{"compound": "orthorhombic Al1 Ga1 N3 Sc1", "space_group": "Imm2, no. 44", "system": "at 7.5 GPa", "method": "DFT (PBEsol)", "remark": "without LO-TO splitting", "highest-frequency Γ mode without LO–TO splitting [cm⁻¹]": 658}